[PET-OMat-S (machine-learned potential)] Cd₃S₂Te (I4̄m2, No. 119): heat of formation = -0.56 eV/atom
[PET-MAD-S 1.6 (machine-learned potential)] AgY₂ScC (P4/mmm, No. 123): B0 = 81 GPa